Q: What does HSE06@PBE give for Ge (P43212)?
A: The calculated smallest direct gap is 0.652 eV.

Q: What does DFT-PBEsol give for WMoO6 (P4cc)?
A: The formation energy is -2.11 eV per atom.

Task: estimate the MACE-MPA-0 (machine-learned potential) result for Li2ZnSi3 (P3m1).
Answer: formation energy -0.11 eV per atom

Q: What does MACE-MPA-0 (machine-learned potential) give for Ga4PSb3 (No. 8)?
A: The volume is 27.3 Å³ per atom.

Q: What does optB88-vdW give for the GaAlB2N4(11-20) surface (No. 156) (film thickness 4.3 Å)?
A: The ionization potential is 5.26 eV.

Task: estimate the DFT-r2SCAN result for the Mo6C5(110) surface (No. 12) (film thickness 8.8 Å).
Answer: surface energy 1.81 J/m²

Q: What does PET-OMat-S (machine-learned potential) give for the (010) surface of Nb2AsP (Imm2) (6.8 Å film)?
A: The surface energy is 2.30 J/m².

Q: What does DFT-PBEsol give for a gallium-for-silicon substitution (Ga_Si) in Sn3SiGe4 (No. 156) (1/4 substitution)?
A: The density of states within about 0.4 eV of the Fermi level is 0.133 states/eV per atom.

Task: estimate the DFT-PBEsol result for the (11-20) surface of MoRu (P-6m2) (9.6 Å film).
Answer: mean distance to the nearest neighbour 2.583 Å, distance between the film's outermost nuclei 7.958 Å and shortest distance between two atoms 2.538 Å

In experiments on TiSi (Pnma), the formation enthalpy is -39.2 kcal/mol (orthorhombic).
Q: What does DFT (LDA) give for B27 titanium monosilicide (remark: doubtful: it includes the strain energy of another functional's geometry)?
A: The formation energy is -0.84 eV per atom.

Q: What does vdW-DF2 give for MgScGaO4 (No. 74)?
A: The calculated widest gap near the Fermi level is 3.380 eV and the calculated gap between filled and empty levels is 3.380 eV.

Task: estimate the RPBE+D3 result for GaS (P63mc).
Answer: mean electron effective mass 0.56 electron masses